DFT results

Formula  Case  Theory  Remark  Result
gas-phase dissociation TiPh(OMe)3 → Ti(OMe)3 + Ph  -  ωB97M-V//ωB97X-D3(BJ)  not checked against measurements  bond dissociation energy at 0 K 2.77 eV
Ni5 cluster adsorbed on clean RuO2(110)  most stable configuration found, no reaction with the surface  r2SCAN+rVV10  this method missed its lab check; rests on an intact structure that is metastable against reacting with the surface; the slab's magnetism may be an artefact  energy to split into adsorbed clusters of 3 and 2 atoms 0.82 eV
m-ZrO2  N–Cl defect pair (NO–ClO), charge +1, spin 1/2, on the O site with 3 Zr at a mean 2.09 Å and the O site with 3 Zr at a mean 2.09 Å, about C1 symmetry, nucleus: O with 3 Zr at 2.04 to 2.22 Å, 2.77 Å from the atom with the most spin  HSE06  this charge is never the stable one  net p spin on the atom (in its PAW sphere) 0.026 electrons
surface dissociation step CH2CHCCH* + * → CH2CHCC* + H* on Si/Ti-terminated Ti5Si3(0001)  -  rev-vdW-DF2  the program warned about an electronic state  C-H distance in the transition state (breaking bond) 1.56 Å; magnitude of the transition state's imaginary frequency (rigid slab) 680 cm-1; net Bader charge on the adsorbate in the transition state -1.83 e; zero-point correction to the forward barrier -0.16 eV